Formula, Symmetry, Method, Remark, Result
Li3AlH6, R-3, DFT (r2SCAN), -, ΔE for H2 release 0.39 eV per molecule; first-step weight loss due to H2 release 5.62 %
FeAl2O4, Imma, r2SCAN+U, -, calculated bandgap energy 2.70 eV
Rb2MnO4, Pnma, derived from the RPA on the spins' coupling (on r2SCAN+U's orbitals), too small to rank the orders, unsigned energy separation between parallel spin alignment and the most energetically favourable other spin arrangement (RPA) 2 meV per magnetic atom
Li6O(PO4)Cl, F-43m, hybrid DFT (HSE06), -, calculated smallest valence-to-conduction band separation at the same k-point 7.29 eV